According to G₀W₀@r²SCAN, tetragonal MgAl2GeN4 (I-42m) has a complexity factor of the holes by G0W0 of 4.3, a hole mass by G0W0, in the lightest direction of 1.71 mₑ, a hole mass by G0W0, in the heaviest direction of 1.81 mₑ, an assured complexity factor of the holes by G0W0 of 2.5 and an assured density-of-states mass of the holes by G0W0 of 3.26 mₑ.

According to G₀W₀@r²SCAN, monoclinic BiScO3 (bismuth scandate) (C2/c) has a complexity factor of the holes by G0W0 of 1.7, a hole mass by G0W0, in the lightest direction of 2.63 mₑ, a hole mass by G0W0, in the heaviest direction of 4.99 mₑ, an assured complexity factor of the holes by G0W0 of 1.7 and an assured density-of-states mass of the holes by G0W0 of 4.22 mₑ.

At the G₀W₀@r²SCAN level, orthorhombic CaBi2Ta2O9 (calcium bismuth tantalate) (Cmc2_1) shows a complexity factor of the holes by G0W0 of 1.8, a hole mass by G0W0, in the lightest direction of 3.49 mₑ, a hole mass by G0W0, in the heaviest direction of 11.06 mₑ, an assured complexity factor of the holes by G0W0 of 0.5 and an assured density-of-states mass of the holes by G0W0 of 5.50 mₑ.

At the G₀W₀@r²SCAN level, cubic KMgBO3 (P2_13) shows a complexity factor of the holes by G0W0 of 5.5, a hole mass by G0W0, in the lightest direction of 5.83 mₑ, a hole mass by G0W0, in the heaviest direction of 5.83 mₑ, an assured complexity factor of the holes by G0W0 of 5.5 and an assured density-of-states mass of the holes by G0W0 of 15.23 mₑ.

According to G₀W₀@r²SCAN, CaSc2O4 (Pnma) has a complexity factor of the holes by G0W0 of 1.4, a hole mass by G0W0, in the lightest direction of 1.54 mₑ, a hole mass by G0W0, in the heaviest direction of 4.55 mₑ, an assured complexity factor of the holes by G0W0 of 1.4 and an assured density-of-states mass of the holes by G0W0 of 2.73 mₑ.

According to G₀W₀@r²SCAN, zincblende aluminum arsenide has a complexity factor of the holes by G0W0 of 2.2, a hole mass by G0W0, in the lightest direction of 0.58 mₑ, a hole mass by G0W0, in the heaviest direction of 0.58 mₑ, an assured complexity factor of the holes by G0W0 of 2.2 and an assured density-of-states mass of the holes by G0W0 of 0.99 mₑ.

According to G₀W₀@r²SCAN, chalcopyrite silver gallium telluride has a complexity factor of the holes by G0W0 of 0.9, a hole mass by G0W0, in the lightest direction of 0.23 mₑ, a hole mass by G0W0, in the heaviest direction of 0.49 mₑ, an assured complexity factor of the holes by G0W0 of 0.9 and an assured density-of-states mass of the holes by G0W0 of 0.34 mₑ.

At the G₀W₀@r²SCAN level, tetragonal HfGeO4 (hafnium germanate) (I4_1/a) shows a complexity factor of the holes by G0W0 of 2.8, a hole mass by G0W0, in the lightest direction of 2.39 mₑ, a hole mass by G0W0, in the heaviest direction of 25.33 mₑ, an assured complexity factor of the holes by G0W0 of 2.4 and an assured density-of-states mass of the holes by G0W0 of 4.48 mₑ.